crystal & system & functional & remark & Arrhenius activation energy of molecular desorption (250 °C) [eV] & log10 of the prefactor of molecular desorption in s⁻¹ (250 °C) & log10 of the rate constant of molecular desorption in s⁻¹ (150 °C) & log10 of the rate constant of molecular desorption in s⁻¹ (250 °C) & log10 of the rate constant of molecular desorption in s⁻¹ (350 °C) \\
\hline
pristine TiN(100) & RuO4 adsorbed on a full inhibitor layer of methanesulfonic acid (bound by MeSO3H → CH3SO3* + ½ H2; 5.6 per nm²), lateral cell area: 1.78 nm² & transition-state theory on r²SCAN+rVV10 & not checked against measurements; its electronic state is in doubt; the adsorbed precursor is ionized, so this holds only at about one per cell; with estimated vibrations & 0.63 & 15.4 & 7.9 & 9.3 & 10.3 \\